Simulation summary

HfPdAl (F4̄3m, #216), (110) facet, 10.9 Å thin film; PBEsol; surface energy σ 1.69 J m⁻²
TiSiC2 (R3m), N substituting for C (next to 1 Si and 3 Ti), 1 in 14; PET-OMat-S (machine-learned potential); energy of substitution -2.96 eV